{"formula": "Ba2CuWO6", "sg": "No. 139", "case": "neutral barium-site vacancy, calculated in a cell of 30 atoms", "xc": "HSE06", "remark": "doubtful", "theoretical largest spacing between adjacent energy levels near the Fermi level [eV]": 1.068}